{"formula": "non-crystalline Ga-Zn oxide of metal composition Ga:Zn = 5:1", "case": "O atom (bonded to 2 Ga and 1 Zn; 3.33 Å from the defect) at an O vacancy (charge +2; the missing O was bonded to 3 Ga and 1 Zn; nearest metals Zn at 2.3 Å, Ga at 2.4 Å, Ga at 2.5 Å, Ga at 2.6 Å and Ga at 3.2 Å)", "xc": "r²SCAN", "remark": "such values missed their lab check; a learned potential made the glass; includes a lasting rearrangement of the glass", "¹⁷O quadrupolar coupling constant C_Q [MHz]": 5.44, "electric field gradient asymmetry parameter": 0.51}
{"formula": "conversion of [As(H2PO4)(OH)2] to [As(H2PO4)2(OH)] in water with uptake of H3PO4 and release of H2O", "case": "ligand, in any protonation state: phosphate", "xc": "ωB97M-V/SMD//B3LYP-D4 with no outer waters", "remark": "not checked against measurements, and ωB97M-V/SMD's mean absolute error on binding constants is 9.3 log units", "log_10 K (25 °C)": 0.5, "ΔG° of reaction at 25 °C [kJ/mol]": -2.9}
{"formula": "HfZrO4", "sg": "Pc, monoclinic", "case": "N_i center, total magnetic moment 0 μB for q = +5 and 1 μB for q = +4, metastable configuration at q = +4", "xc": "DD-r2SCAN", "remark": "one charge is never the lowest (negative U); an unsure charge correction; a lower structure may be missing; such values missed their lab check", "Franck–Condon energy EFC in final charge state +5, from the ground-state geometry of initial charge state +4 [eV]": 1.68, "Franck–Condon energy EFC in final charge state +4, from the ground-state geometry of initial charge state +5 [eV]": 4.35}
{"formula": "bulk Cu2O", "sg": "Pn-3m", "case": "etch reaction 1/2 Cu2O(s) + HCl(g) + 2 CO(g) → CuCl(CO)2(g) + 0.5 H2O(g)", "xc": "r2SCAN+rVV10", "overall reaction energy, normalized per atom removed [eV]": -0.93}